Computed values

With PET-OMat-S (machine-learned potential), we obtain for YAgAl (space group Imm2) a lowest optical phonon at the zone centre (negative if imaginary) of 64.63 cm⁻¹. Calculations on HfGe (space group Pnma, No. 62) with r2SCAN yield a density of states within about 0.4 eV of the Fermi level of 0.263 states/eV per atom, a shear modulus (Hill average) of 71.42 GPa, a Young's modulus (Hill average) of 182.5 GPa, a Poisson's ratio (Hill average) of 0.278, a longitudinal speed of sound in a polycrystal of 4.497 km/s and a transverse speed of sound in a polycrystal of 2.494 km/s. With r2SCAN+SOC, we obtain for Sb$_3$Se$_4$ (space group P6$_3$/m, No. 176) a volume of 28.6 Å³/atom. Calculations on MgCd$_2$Sn$_2$Se$_5$ (space group R3m, No. 160) (R3m order with 30% unlike pairs) with optPBE-vdW (remark: doubtful: it includes the strain energy of another functional's geometry) yield a formation energy of -0.63 eV/atom. With HISS, we obtain for Nb$_2$Co$_3$Mo (space group R$\bar{3}$m, No. 166) a volume of 13.3 Å³/atom. Calculations on AlYMg2 (space group Fm-3m) with PET-OMAD-S (machine-learned potential) yield a shear modulus (Hill average) of 15.30 GPa, a Young's modulus (Hill average) of 41.39 GPa, an elastic constant C11 of 52.40 GPa, an elastic constant C12 of 43.91 GPa, an elastic constant C44 of 33.34 GPa and a Poisson's ratio (Hill average) of 0.352. With CHGNet 0.3.0 (machine-learned potential), we obtain for Mn2AlB2 MAB phase (space group Cmmm) (+1% uniaxial strain along [001]) an energy relative to the unstrained cell of 0.415 meV/atom and a uniaxial stress, positive in tension of 1.340 GPa. Calculations on PtAg$_2$Au$_2$ (space group Cm, No. 8) (on the lattice of PtCd2Ag2) with AM05 yield a calculated band gap of 0.00 eV.